[rev-vdW-DF2] interstitial F in the subsurface of Ni/Si-terminated NiSi(010), b < a < c setting, least strongly bound F of an adlayer of 5.2 nm⁻² (3/cell), others kept on the surface, lowest-energy site at 2.15 to 4.3 Å depth: height of F relative to the top atomic plane of the clean surface = -2.13 Å, minimum F–Si interatomic distance = 1.69 Å, minimum F–Ni interatomic distance = 2.06 Å, r(F···F) to the closest other F in the layer = 4.37 Å, Bader charge of the fluorine atom = -0.90 e